carbon dangling bond (three silicon neighbors) with added sulfur near the interface between SiO2 and the polar faces of 4H-SiC, 0.9 Å deep in 4H-SiC, interface 2, C-face (000-1) 4H-SiC/SiO2; HISS (remark: one site in one model; a lower structure may be missing; its depth differs with its charge; the same calculation in HSE06 missed its lab check); E(+1/0) − E_V in terms of the 4H-SiC valence band edge: 0.63 eV; E(0/-1) − E_V in terms of the 4H-SiC valence band edge: 2.53 eV